DFT results

When Ta-site Fe (site 1 of 2) in triclinic TaBiO4 (1 in 4) is calculated with DFT (r2SCAN), the total spin moment per cell is 3 μ_B and the maximum atom-resolved spin moment is 2.252 μ_B.
When Mn-site Ni in MnRb2F4 in C2/m, No. 12 (1 in 4) is calculated with DFT (PBEsol) (remark: doubtful: it relaxed to a cell whose proportions differ from the given one's by over 8%), the total spin moment per cell is 2.997 μ_B and the maximum atom-resolved spin moment is 4.482 μ_B.
We ran DFT (r2SCAN) on O-site N (site 6 of 6) in MnI2O6 in P21, No. 4 (4.17% N) (remark: not the ground state) and found that its total spin moment per cell is 19 μ_B and its maximum atom-resolved spin moment is 4.487 μ_B.
When Co-site Nb in AlCoMn2 in F-43m, No. 216 (1 in 8) is calculated with DFT (PBEsol) (remark: doubtful), the total spin moment per cell is 12.09 μ_B and the maximum atom-resolved spin moment is 2.463 μ_B.
When Sn substituting for Ta in Zn3Ta2O8 in C2/c (1 in 4) is calculated with DFT (r2SCAN), the total spin moment per cell is 1 μ_B and the maximum atom-resolved spin moment is 0.307 μ_B.
We ran r2SCANh on F substituting for O (next to 1 Zn) in Sr2CoZnO2Se2 in Cm (1 in 8) (remark: doubtful) and found that its total spin moment per cell is 0.000 μ_B and its maximum atom-resolved spin moment is 2.301 μ_B.
When a neutral Si vacancy (site 2 of 3) in Ca2CoPt3Si4 in P-4m2 (30-atom cell) is calculated with BEEF-vdW (remark: doubtful), the total spin moment per cell is 2.178 μ_B.
When neutral antisite Al on the Ti sublattice in Al2TiCl8 in C2/c, No. 15 (44-atom cell) is calculated with rVV10, the total spin moment per cell is 7 μ_B and the maximum atom-resolved spin moment is 1.589 μ_B.
When Eu-site Zr (site 3 of 3) in monoclinic Eu2O3 (1 in 12) is calculated with hybrid DFT (HSE06), the total spin moment per cell is 67 μ_B and the maximum atom-resolved spin moment is 6.057 μ_B.
When a neutral C interstitial in MgB2C2 in Pnnm, No. 58 (60-atom cell) is calculated with rMS-RPBEl, the total spin moment per cell is 2 μ_B and the maximum atom-resolved spin moment is 0.260 μ_B.
We ran DFT (r2SCAN) on O-site Si in In2CdO4 in I41/amd, No. 141 (1 in 16) (remark: doubtful: the moment doesn't fit the electron count, so bands are partly filled on this k-mesh) and found that its total spin moment per cell is 1.888 μ_B and its maximum atom-resolved spin moment is 0.411 μ_B.
We ran DFT (PBEsol) on Mg-site As in CaIrO3-type MgSiO3 (1 in 6) and found that its total spin moment per cell is 1 μ_B and its maximum atom-resolved spin moment is 0.273 μ_B.
When a neutral Ga-site vacancy (site 4 of 7) in ordered Ga0.875Al0.125As0.875Sb0.125 in R3m, No. 160 (48-atom cell) is calculated with DFT (r2SCAN) (remark: doubtful), the total spin moment per cell is 0.250 μ_B and the maximum atom-resolved spin moment is 0.049 μ_B.
We ran r2SCAN+D3(BJ) on Ge-site Nb in ilmenite-type ZnGeO3 in R-3, No. 148 (7.14% Nb) and found that its total spin moment per cell is 0.926 μ_B and its maximum atom-resolved spin moment is 0.487 μ_B.
When Mn substituting for In in zinc-blende InAs in F-43m (12.5% Mn) is calculated with BEEF-vdW, the total spin moment per cell is 3.969 μ_B and the maximum atom-resolved spin moment is 3.888 μ_B.
When Ca-site Li in V2CaO5 in P21/m, No. 11 (1 in 4) is calculated with OFR2 (remark: doubtful), the total spin moment per cell is 0.004 μ_B and the maximum atom-resolved spin moment is 0.931 μ_B.